[GGA-PBEsol] CoPtAgAl (F-43m, No. 216): crystal density = 11.58 g/cc, mean distance to the closest neighbouring atom = 2.626 Å, unit cell dimension a = 6.064 Å, average distance from the Co site to its 8 nearest neighbors = 2.626 Å
[GGA-PBE] SrMnPb2 (I4/mmm) (remark: not the ground state): crystal density = 7.623 g/cc, mean distance to the closest neighbouring atom = 3.102 Å, unit cell dimension a = 4.654 Å, unit-cell edge length c = 22.41 Å, average distance from the Pb site to its 4 nearest neighbors = 3.049 Å
[GGA-PBEsol] InGa2AlSe6 (R3): crystal density = 5.685 g/cc, mean distance to the closest neighbouring atom = 2.545 Å, unit cell dimension a = 6.572 Å, unit-cell edge length c = 17.69 Å, average distance from the Se site to its 4 nearest neighbors = 2.630 Å
[GGA-PBEsol] RuPt (P4/mmm): crystal density = 17.41 g/cc, mean distance to the closest neighbouring atom = 2.700 Å, unit cell dimension a = 2.700 Å, unit-cell edge length c = 3.873 Å, average distance from the Pt site to its 12 nearest neighbors = 2.713 Å
[PBE+D3(BJ)] NbPI (P-6m2, No. 187): crystal density = 6.391 g/cc, mean distance to the closest neighbouring atom = 2.663 Å, unit cell dimension a = 3.475 Å, unit-cell edge length c = 12.46 Å, average distance from the I site to its 3 nearest neighbors = 2.818 Å
[GGA-PBEsol] B2 CoFe (Pm-3m, No. 221): crystal density = 8.685 g/cc, mean distance to the closest neighbouring atom = 2.425 Å, unit cell dimension a = 2.800 Å, average distance from the Co site to its 8 nearest neighbors = 2.425 Å; vs experiment: density 8.23 g/cm³ (wairauite, calculated from X-ray cell), a = 2.855 Å (CsCl type (B2))
[GGA-PBEsol] ZrTi2PdSi4 (Pmmm, No. 47): crystal density = 5.663 g/cc, mean distance to the closest neighbouring atom = 2.613 Å, unit cell dimension a = 3.789 Å, lattice parameter b = 4.252 Å, unit-cell edge length c = 7.384 Å, average distance from the Pd site to its 6 nearest neighbors = 2.640 Å
[r²SCAN] HAuO2 (Pnma), at 10 GPa: crystal density = 9.680 g/cc, mean distance to the closest neighbouring atom = 1.373 Å, min. NN distance for Au = 1.994 Å
[GGA-PBE] CuPt-ordered In0.5Ga0.5Sb: crystal density = 5.335 g/cc, mean distance to the closest neighbouring atom = 2.741 Å
[GGA-PBEsol] cubic Ag2O (Pn-3m), -0.8% biaxial strain in the (001) plane: crystal density = 7.400 g/cc, mean distance to the closest neighbouring atom = 2.037 Å, shortest O nearest-neighbour distance = 2.037 Å, longest O bond length in the first coordination shell = 2.037 Å, out-of-plane strain normal to (001) = 1.569 %; vs experiment: unstrained Ag2O (cubic, Pn-3m): density 7.2 g/cm³ (298 K)
[GGA-PBE] Mn5Si3-type Zr5Si3 (P63/mcm): crystal density = 5.804 g/cc, mean distance to the closest neighbouring atom = 2.752 Å, unit cell dimension a = 8.000 Å, unit-cell edge length c = 5.579 Å, Zr-site bond distance averaged over the first neighbor shell = 3.128 Å; vs experiment: density 6.01 g/cm³ (impurity-stabilised (C, N, B or O)), a = 7.88 Å (Mn5Si3 type, carbon-stabilised)
[r²SCAN] tetragonal tungstic oxide (P4/nmm, No. 129): crystal density = 6.869 g/cc, unit cell dimension a = 5.327 Å; vs experiment: a = 5.25, c = 3.915 Å (α (tetragonal), phase stable 720 to 900 C); WO3 (P21/c): density 7.16 g/cm³
[PBE+D3(BJ)] ordered TiS1.4Se0.6 (P3m1, No. 156): crystal density = 4.149 g/cc, mean distance to the closest neighbouring atom = 2.444 Å, unit cell dimension a = 3.392 Å, unit-cell edge length c = 28.14 Å, average distance from the Ti site to its 6 nearest neighbors = 2.449 Å
[rev-vdW-DF2] GaN (P63/mmc): crystal density = 4.395 g/cc, mean distance to the closest neighbouring atom = 1.849 Å, unit cell dimension a = 3.203 Å, unit-cell edge length c = 7.120 Å, average distance from the Ga site to its 3 nearest neighbors = 1.849 Å; vs experiment: GaN (hexagonal, P63mc): density 6.1 g/cm³ (293 K)
[LDA] NbTiSi4 (C2/m): crystal density = 4.981 g/cc, mean distance to the closest neighbouring atom = 2.474 Å, unit cell dimension a = 13.55 Å, lattice parameter b = 3.497 Å, unit-cell edge length c = 7.122 Å, angle between the a and c axes of the conventional cell = 90.07 deg
[r²SCAN] caesium (Cs) (Im-3m, No. 229), -1.6% strain applied along the [001] axis: crystal density = 1.797 g/cc, mean distance to the closest neighbouring atom = 5.424 Å, shortest Cs nearest-neighbour distance = 5.424 Å, longest Cs bond length in the first coordination shell = 5.424 Å; vs experiment: unstrained Cs (Im-3m): density 1.9 g/cm³